Compound & Space group & System & Functional & Remark & Cleavage energy E$_{cl}$ [J/m2] \\
\hline
SbSeCl & R$\bar{3}$m & 2D sheet, 2 layers & SevenNet-0+D3(BJ) (machine-learned potential) & - & 0.34 \\
MgBi2Te4 & R-3m & sheet, 2 layers & rVV10 & - & 0.42 \\
CoTeS & P3m1 & 2D sheet, 4 layers & r2SCAN+rVV10 & - & 0.63 \\
Hf$_2$Zr$_2$S$_5$Te$_3$ & Pm & 2D sheet, 1 layer & r2SCAN+D3(BJ)-ATM & - & 0.25 \\
VPt2SSe5 & Cm & sheet, 1 layer & r2SCAN+D3(BJ) & - & 0.42 \\
Y$_2$OBr$_2$ & C2/m & 2D sheet, 1 layer & r2SCAN+D3(BJ) & - & 0.23 \\
Sn$_2$PtSe$_6$ & P$\bar{3}$1m & 2D sheet, 1 layer & rVV10 & - & 0.38 \\
BiGaSnTe & R3m & sheet, 1 layer & r2SCAN+D3(BJ) & - & 0.28 \\
Ti2SiAsTe2 & P-4m2 & sheet, 3 layers & LDA & doubtful & 0.27 \\
Cu$_2$SnCl$_6$ & R3 & 2D sheet, 1 layer & SevenNet-l3i5+D3(BJ) (machine-learned potential) & - & 0.23 \\
TiS2 & R3m & sheet, 1 layer & r2SCAN+D3(BJ) & - & 0.40 \\
Hf$_3$S$_4$Se$_2$ & P31m & 2D sheet, 3 layers & rVV10 & - & 0.39 \\